First-principles data

[r2SCAN with spin–orbit coupling] Sr2Pd3O8 (R-3m) (remark: The undoped crystal's own electrons and holes change the coefficient by 10 μV/K or more up to 10¹⁸ per cm³ at 600 K and up to 10¹⁹ at 900 K, and the second set's often at heavier doping and lower temperature too. Those values, of which some even have their sign reversed, hang on the gap, and on giving electrons and holes the same relaxation time. r2SCAN usually makes a gap too narrow. HSE06 gives these bands a gap of 2.35 eV): undoped conductivity over relaxation time (a, 600 K) = 0.0039 ×10¹⁸ per Ω m s, undoped conductivity over relaxation time (a, 900 K) = 0.082 ×10¹⁸ per Ω m s, undoped conductivity over relaxation time (c, 600 K) = 0.0069 ×10¹⁸ per Ω m s, undoped conductivity over relaxation time (c, 900 K) = 0.14 ×10¹⁸ per Ω m s
[r2SCAN with spin–orbit coupling] palladium(II) selenite (#12) (remark: The undoped crystal's own electrons and holes change the coefficient by 10 μV/K or more up to 10¹⁸ per cm³ at 600 K and up to 10¹⁹ at 900 K, and the second set's often at heavier doping and lower temperature too. Those values, of which some even have their sign reversed, hang on the gap, and on giving electrons and holes the same relaxation time. r2SCAN usually makes a gap too narrow. HSE06 gives these bands a gap of 2.18 eV): undoped conductivity over relaxation time (best conducting, 600 K) = 0.017 ×10¹⁸ per Ω m s, undoped conductivity over relaxation time (best conducting, 900 K) = 0.28 ×10¹⁸ per Ω m s, undoped conductivity over relaxation time (second, 600 K) = 0.014 ×10¹⁸ per Ω m s, undoped conductivity over relaxation time (second, 900 K) = 0.23 ×10¹⁸ per Ω m s, undoped conductivity over relaxation time (third, 600 K) = 0.0017 ×10¹⁸ per Ω m s, undoped conductivity over relaxation time (third, 900 K) = 0.025 ×10¹⁸ per Ω m s
[HSE06 with spin–orbit coupling] NaCu3Te2 (R-3m): undoped conductivity over relaxation time (a, 600 K) = 0.0013 ×10¹⁸ per Ω m s, undoped conductivity over relaxation time (a, 900 K) = 0.031 ×10¹⁸ per Ω m s, undoped conductivity over relaxation time (c, 600 K) = 0.0011 ×10¹⁸ per Ω m s, undoped conductivity over relaxation time (c, 900 K) = 0.029 ×10¹⁸ per Ω m s
[r2SCAN with spin–orbit coupling] AuGe2S2 (#12) (remark: The undoped crystal's own electrons and holes change the coefficient by 10 μV/K or more up to 10²¹ per cm³ at 300 K, up to 10²¹ at 600 K and up to 10²¹ at 900 K, and the second set's often at heavier doping and lower temperature too. Those values hang on the overlap, and on giving electrons and holes the same relaxation time. r2SCAN can close a real gap. HSE06 gives these bands no gap): undoped conductivity over relaxation time (300 K) = 110 ×10¹⁸ per Ω m s, undoped conductivity over relaxation time (600 K) = 110 ×10¹⁸ per Ω m s, undoped conductivity over relaxation time (900 K) = 110 ×10¹⁸ per Ω m s